We ran PBEsol on HSE06 geometries on interstitial O (charge -2; 2.8 Å into the amorphous HfO2 from the interface; nearest its centre are O at 0.0 Å, Hf at 2.0 Å and Hf at 2.3 Å) in a stack of amorphous SiO₂ with an amorphous HfO₂ overlayer (remark: atoms' shifts narrowly missed their lab check; one small model of the interface; includes a wider rearrangement of the stack; atoms move off their sites) and found that its change in O 1s binding energy on introducing the defect (initial-state model, single-atom value, 2nd highest among 3 kinds of site 3.3 Å from the defect centre) is -0.58 eV, its initial-state contribution to the defect-induced O 1s binding-energy shift ΔEB of an individual atom 3.3 Å from the defect center (algebraically largest of 3 distinct shifts at that distance) is -0.34 eV and its initial-state shift in the 1s binding energy of one oxygen atom caused by the defect centered 3.6 Å away is -0.54 eV. We ran PBEsol on HSE06 geometries on interstitial O (charge 0; 0.4 Å into the amorphous In3GaZn2O8 from the interface; nearest its centre are O at 0.0 Å, O at 1.5 Å and Zn at 2.1 Å) in a stack of amorphous In₃GaZn₂O₈ with an amorphous HfO₂ overlayer (remark: atoms' shifts narrowly missed their lab check; one small model of the interface) and found that its initial-state shift in the 1s binding energy of one oxygen atom caused by the defect centered 3.4 Å away is 0.03 eV, its initial-state shift in the 3d binding energy of one indium atom caused by the defect centered 3.5 Å away is -0.07 eV and its initial-state shift in the 1s binding energy of one oxygen atom caused by the defect centered 3.6 Å away is 0.09 eV.